Calculated properties

When the second transition state in the aqueous cleavage of the Ge-S bond of Ge(OH)3-SGeH3 (a cluster model of sulfur-passivated germanium) by OH⁻ (3 further explicit waters, etchant at 1 mol/L, associative path; at this point: Ge-S breaks) is calculated with ωB97M-V/SMD//B3LYP-D4, the Wiberg bond index of the Ge–S bond to the leaving group is 0.29, the IAO charge on the central Ge atom is 1.66 e and the intrinsic atomic orbital (IAO) charge of the departing sulfur is -0.76 e.

We ran ωB97M-V/SMD//B3LYP-D4 on the intermediate in the aqueous cleavage of the Ge-S bond of Ge(OH)3-SGeH3 (a cluster model of sulfur-passivated germanium) by HCl (3 further explicit waters, etchant at 1 mol/L, its parts already together, associative path; at this point: adduct) and found that its Wiberg bond index of the Ge–S bond to the leaving group is 0.53, its IAO charge on the central Ge atom is 1.48 e, its intrinsic atomic orbital (IAO) charge of the departing sulfur is -0.22 e and its Ge-Cl Wiberg bond order (new bond) is 0.63.

When the second intermediate in the aqueous cleavage of the Ge-S bond of Ge(OH)3-SGeH3 (a cluster model of sulfur-passivated germanium) by HF with H3O⁺ (3 further explicit waters, etchant at 1 mol/L, its parts already together, associative path; at this point: adduct) is calculated with ωB97M-V/SMD//B3LYP-D4, the Wiberg bond index of the Ge–S bond to the leaving group is 0.41, the IAO charge on the central Ge atom is 1.70 e, the intrinsic atomic orbital (IAO) charge of the departing sulfur is -0.19 e and the Ge-F Wiberg bond order (new bond) is 0.55.

We ran ωB97M-V/SMD//B3LYP-D4 on the intermediate in the aqueous cleavage of the Ge-S bond of GeH2(OH)-SGeH3 (a cluster model of GeS2) by water (3 further explicit waters, in pure water, associative path; at this point: adduct) and found that its Wiberg bond index of the Ge–S bond to the leaving group is 0.54, its IAO charge on the central Ge atom is 1.00 e and its intrinsic atomic orbital (IAO) charge of the departing sulfur is -0.65 e.

We ran ωB97M-V/SMD//B3LYP-D4 on the third intermediate in the aqueous oxidation of the Ge-S bond of GeH2(OH)-SGeH3 (a cluster model of GeS2) by H2O2 (3 further explicit waters, etchant at 1 mol/L, multistep oxidation; at this point: adduct after the oxidant has split) and found that its Wiberg bond index of the Ge–S bond to the leaving group is 0.74, its IAO charge on the central Ge atom is 0.87 e and its intrinsic atomic orbital (IAO) charge of the departing sulfur is 0.48 e.